Calculated properties

formula; symmetry; system; theory; work function [eV]
AuLa₅Te₄; I4/mmm, No. 139; (112)-oriented surface; r2SCAN; 2.75
Po₅Te₄I; C2/m, No. 12; (101̄)-oriented surface; r²SCAN+rVV10; 4.75